We ran r2SCAN meta-GGA on Ag3AuIn4Sn4 intermetallic [P-43m, #215] and found that its D_calc is 8.146 g/cm3, its average nearest-neighbor distance ⟨d_NN⟩ is 2.883 Å, its lattice parameter a is 6.668 Å, its average distance d_avg from Ag to the 8 nearest atoms is 2.889 Å and its average distance d_avg from Au to the 8 nearest atoms is 2.882 Å.
We ran r2SCAN meta-GGA on CuAuK4AsP [Cm, #8] and found that its D_calc is 3.929 g/cm3, its average nearest-neighbor distance ⟨d_NN⟩ is 2.820 Å, its lattice parameter a is 7.547 Å, its b-axis lattice constant is 9.895 Å, its unit cell dimension c is 5.918 Å and its β angle of the conventional unit cell is 91.28 °.
When LaAlS3 (lanthanum aluminum sulfide) [R-3c, #167] is calculated with HSE06 hybrid DFT, the D_calc is 4.291 g/cm3, the average nearest-neighbor distance ⟨d_NN⟩ is 2.483 Å, the lattice parameter a is 6.746 Å, the unit cell dimension c is 15.44 Å, the average distance d_avg from La to the 6 nearest atoms is 3.048 Å and the average distance d_avg from Al to the 6 nearest atoms is 2.398 Å.
We ran GGA-PBEsol on U4Sb4BiAs3 [I-42m, #121] and found that its D_calc is 10.81 g/cm3, its average nearest-neighbor distance ⟨d_NN⟩ is 2.967 Å, its lattice parameter a is 5.874 Å, its unit cell dimension c is 16.68 Å, its average distance d_avg from Bi to the 12 nearest atoms is 3.222 Å and its average distance d_avg from As to the 12 nearest atoms is 3.208 Å.
We ran GGA-PBEsol on Fe7Co intermetallic [Fm-3m, #225] (remark: doubtful) and found that its D_calc is 9.306 g/cm3, its average nearest-neighbor distance ⟨d_NN⟩ is 2.421 Å, its lattice parameter a is 6.847 Å, its average distance d_avg from Fe to the 12 nearest atoms is 2.421 Å and its average distance d_avg from Co to the 12 nearest atoms is 2.421 Å.
We ran r2SCAN+D3(BJ) on Sn2Te3S [Fmm2] and found that its D_calc is 5.283 g/cm3, its average nearest-neighbor distance ⟨d_NN⟩ is 2.613 Å, its lattice parameter a is 8.255 Å, its b-axis lattice constant is 8.261 Å, its unit cell dimension c is 24.05 Å and its average distance d_avg from S to the 2 nearest atoms is 2.455 Å.
When ordered Ir2Te0.75S2.25 [P1, #1] is calculated with GGA-PBEsol, the D_calc is 10.64 g/cm3, the average nearest-neighbor distance ⟨d_NN⟩ is 2.371 Å, the lattice parameter a is 6.214 Å, the b-axis lattice constant is 6.346 Å, the unit cell dimension c is 8.747 Å and the average distance d_avg from S to the 4 nearest atoms is 2.426 Å.
We ran r2SCAN meta-GGA on Ni6CoCu2In6 [R-3] and found that its D_calc is 8.590 g/cm3, its average nearest-neighbor distance ⟨d_NN⟩ is 2.505 Å, its lattice parameter a is 7.166 Å, its unit cell dimension c is 16.00 Å, its average distance d_avg from Cu to the 6 nearest atoms is 2.518 Å and its average distance d_avg from Co to the 6 nearest atoms is 2.463 Å.
We ran GGA-PBEsol on La3BaTeS3 [Imma, #74] and found that its D_calc is 5.718 g/cm3, its average nearest-neighbor distance ⟨d_NN⟩ is 2.999 Å, its lattice parameter a is 8.583 Å, its b-axis lattice constant is 12.16 Å, its unit cell dimension c is 8.660 Å and its average distance d_avg from Te to the 6 nearest atoms is 3.046 Å.
We ran HSE06 hybrid DFT on NaAg3ZrS4 (sodium silver zirconium sulfide) [P-43m, #215] and found that its D_calc is 4.040 g/cm3, its average nearest-neighbor distance ⟨d_NN⟩ is 2.534 Å, its lattice parameter a is 6.150 Å and its average distance d_avg from S to the 5 nearest atoms is 2.621 Å.
We ran r2SCAN meta-GGA on Zr2CuAg3Si4 [C222] and found that its D_calc is 6.941 g/cm3, its average nearest-neighbor distance ⟨d_NN⟩ is 2.486 Å, its lattice parameter a is 5.468 Å, its b-axis lattice constant is 10.89 Å, its unit cell dimension c is 5.479 Å and its average distance d_avg from Cu to the 8 nearest atoms is 2.593 Å.
We ran GGA-PBEsol on ZnGeWO6 [P-31c, #163] and found that its D_calc is 7.598 g/cm3, its average nearest-neighbor distance ⟨d_NN⟩ is 1.931 Å, its lattice parameter a is 4.938 Å, its unit cell dimension c is 8.647 Å and its average distance d_avg from Ge to the 6 nearest atoms is 1.908 Å.
When Ag3CuLi4Sr4O8 [Pm, #6] is calculated with HSE06 hybrid DFT, the D_calc is 4.909 g/cm3, the average nearest-neighbor distance ⟨d_NN⟩ is 2.016 Å, the lattice parameter a is 5.382 Å, the b-axis lattice constant is 5.511 Å, the unit cell dimension c is 10.19 Å and the β angle of the conventional unit cell is 90.24 °.
When Hf4Ti2PdSb (hafnium titanium palladium antimonide) [Pm, #6] is calculated with r2SCAN meta-GGA, the D_calc is 11.12 g/cm3, the average nearest-neighbor distance ⟨d_NN⟩ is 2.699 Å, the lattice parameter a is 5.324 Å, the b-axis lattice constant is 5.428 Å, the unit cell dimension c is 5.360 Å and the β angle of the conventional unit cell is 90.20 °.
We ran r2SCAN meta-GGA on InAlGa10Sb8As4 [P1, #1] and found that its D_calc is 5.368 g/cm3, its average nearest-neighbor distance ⟨d_NN⟩ is 2.551 Å, its lattice parameter a is 8.521 Å, its b-axis lattice constant is 9.496 Å, its unit cell dimension c is 9.520 Å and its average distance d_avg from Al to the 4 nearest atoms is 2.605 Å.
When Sn5InAg3Au3Pd3 [R3, #146] is calculated with r2SCAN meta-GGA, the D_calc is 10.48 g/cm3, the average nearest-neighbor distance ⟨d_NN⟩ is 2.738 Å, the average distance d_avg from Sn to the 6 nearest atoms is 2.818 Å and the average distance d_avg from In to the 6 nearest atoms is 2.922 Å.
We ran r2SCAN meta-GGA on CrZn8 intermetallic [I4/mmm, #139] and found that its D_calc is 7.487 g/cm3, its average nearest-neighbor distance ⟨d_NN⟩ is 2.689 Å, its lattice parameter a is 8.117 Å, its unit cell dimension c is 3.872 Å and its average distance d_avg from Zn to the 12 nearest atoms is 2.715 Å.
When Cr6N2AsP [I-42m, #121] is calculated with GGA-PBEsol (remark: doubtful), the D_calc is 7.003 g/cm3, the average nearest-neighbor distance ⟨d_NN⟩ is 2.012 Å, the lattice parameter a is 5.205 Å, the unit cell dimension c is 7.805 Å, the average distance d_avg from As to the 8 nearest atoms is 2.509 Å and the average distance d_avg from P to the 8 nearest atoms is 2.431 Å.
When Mo4Se3Te5 [Cm] is calculated with r2SCAN+rVV10, the D_calc is 7.295 g/cm3, the average nearest-neighbor distance ⟨d_NN⟩ is 2.617 Å, the lattice parameter a is 28.36 Å, the b-axis lattice constant is 3.455 Å, the unit cell dimension c is 5.982 Å and the β angle of the conventional unit cell is 102.2 °.
We ran r2SCAN+D3(BJ) on BaSrTl4O4 (barium strontium thallium oxide) [P2/m, #10] and found that its D_calc is 8.536 g/cm3, its average nearest-neighbor distance ⟨d_NN⟩ is 2.576 Å, its lattice parameter a is 6.408 Å, its b-axis lattice constant is 3.673 Å, its unit cell dimension c is 9.388 Å and its β angle of the conventional unit cell is 103.1 °.
When La8IrRuZn6 intermetallic [Cmmm, #65] is calculated with r2SCAN meta-GGA, the D_calc is 7.367 g/cm3, the average nearest-neighbor distance ⟨d_NN⟩ is 3.171 Å, the lattice parameter a is 7.374 Å, the b-axis lattice constant is 14.90 Å, the unit cell dimension c is 7.374 Å and the average distance d_avg from Ru to the 8 nearest atoms is 3.159 Å.
When InAl3Cu2Au2Te8 [C2, #5] is calculated with r2SCAN meta-GGA, the D_calc is 6.132 g/cm3, the average nearest-neighbor distance ⟨d_NN⟩ is 2.631 Å, the lattice parameter a is 8.746 Å, the b-axis lattice constant is 12.30 Å, the unit cell dimension c is 8.749 Å and the β angle of the conventional unit cell is 90.01 °.
When Cu5PdAu6In4 intermetallic [Fmmm, #69] is calculated with r2SCAN meta-GGA, the D_calc is 13.06 g/cm3, the average nearest-neighbor distance ⟨d_NN⟩ is 2.762 Å, the lattice parameter a is 8.029 Å, the b-axis lattice constant is 8.184 Å, the unit cell dimension c is 15.99 Å and the average distance d_avg from Pd to the 12 nearest atoms is 2.825 Å.
When Sr2PbSnO (strontium lead tin oxide) [P4/mmm, #123] is calculated with r2SCAN meta-GGA, the D_calc is 6.492 g/cm3, the average nearest-neighbor distance ⟨d_NN⟩ is 2.756 Å, the lattice parameter a is 5.083 Å, the unit cell dimension c is 5.120 Å, the average distance d_avg from Sr to the 2 nearest atoms is 2.541 Å and the average distance d_avg from Pb to the 2 nearest atoms is 2.560 Å.